Simulation summary

The (10-10) surface plane of Cd5 Te6 Zn1 (P31m, #157) (thickness t = 6.8 Å) was studied in DFT-HSE06, where its surface energy per unit area equals 0.23 J/m2.
The (010) surface plane of Ag5 Sn1 (Cmmm, #65) (thickness t = 12.1 Å) was studied in DFT-PBEsol, where its surface energy per unit area equals 1.20 J/m2.
Within DFT-PBEsol, the (010) surface plane of Cu2 S2 Se1 Si1 (Imm2, #44) (thickness t = 5.5 Å) is found to have a surface energy per unit area of 0.39 J/m2.
Within PET-OMAD-S (machine-learned potential), the (001) surface plane of Ge2 Zn2 Zr1 (Cmcm, #63) (thickness t = 9.5 Å) is found to have a surface energy per unit area of 1.39 J/m2.
Within DFT-r2SCAN, the (100) surface plane of Ge3 Ni1 Sr1 (I4mm, #107) (thickness t = 4.3 Å) is found to have a surface energy per unit area of 0.83 J/m2.
Within DFT-HSE06, the (101) surface plane of Cu1 Nb2 (I4/mcm, #140) (thickness t = 5.7 Å) (remark: doubtful: it includes the strain energy of another functional's geometry) is found to have a surface energy per unit area of 2.32 J/m2.
The (010) surface plane of O4 Sc1 Y1 (Cm, #8) (thickness t = 8.9 Å) was studied in MACE-MPA-0 (machine-learned potential), where its surface energy per unit area equals 1.11 J/m2.
The (010) surface plane of Ge1 Ni5 (Cmmm, #65) (thickness t = 5.2 Å) was studied in HISS (remark: doubtful: it includes the strain energy of another functional's geometry), where its surface energy per unit area equals 1.34 J/m2.
Within HSEsol, the (110) surface plane of As1 N1 V3 (Cmcm, #63) (thickness t = 5.9 Å) (remark: doubtful: it includes the strain energy of another functional's geometry) is found to have a surface energy per unit area of 2.15 J/m2.
Within r²SCAN+SOC, the (100) surface plane of Ga2 In3 Sn2 (C2/m, #12) (thickness t = 15.3 Å) is found to have a surface energy per unit area of 0.41 J/m2.
Within DFT (LDA), the (100) surface plane of Ni1 Sb1 Sn1 (Pmn2_1, #31) (thickness t = 10.3 Å) (remark: doubtful: it includes the strain energy of another functional's geometry) is found to have a surface energy per unit area of 1.10 J/m2.
Within DFT-PBEsol, the (010) surface plane of Al1 In4 P2 Sb3 (Cm, #8) (thickness t = 6.5 Å) is found to have a surface energy per unit area of 0.55 J/m2.
Within DFT-PBEsol, the (001) surface plane of Cu5 Pt1 (P2/m, #10) (thickness t = 12.5 Å) is found to have a surface energy per unit area of 1.78 J/m2.
The (101) surface plane of Au2 Nb1 Zn3 (P4/mmm, #123) (thickness t = 8.3 Å) was studied in DFT-HSE06 (remark: doubtful: it includes the strain energy of another functional's geometry), where its surface energy per unit area equals 1.37 J/m2.
Within DFT-PBEsol, the (100) surface plane of Mo1 Ru1 (C2, #5) (thickness t = 10.5 Å) is found to have a surface energy per unit area of 3.07 J/m2.
The (110) surface plane of Ir2 Pd1 Ti3 (P4/mmm, #123) (thickness t = 8.1 Å) was studied in DFT-PBEsol, where its surface energy per unit area equals 2.23 J/m2.